Calculated properties

## interstitial O at an asymmetric Σ33 GB in bcc Mo, 33.6° (-2 -13 5)/(-3 -3 2), MLFF-screened site, rank 3 out of 90 counting from the most stable, areal solute concentration 0.72 atoms/nm²
r2SCAN results
shortest O–Mo interatomic distance: 2.02 Å
Bader charge qB of the O impurity: -1.24 e
Voronoi cell volume of the O solute: 11.9 Å³